Within r2SCAN, a regular Ge-Ge bond with added O near the interface of GeO2 on Ge(001) (1.1 Å into the Ge from interface 1) (remark: one site in one model; not checked against measurements) is found to have a passivation reaction energy (negative if exothermic) exchanging atoms with O2 molecules (Fermi level at mid-gap of Ge) of -2.49 eV and a passivation reaction energy (negative if exothermic) from H2O, releasing H2 (Fermi level at mid-gap of Ge) of -0.01 eV.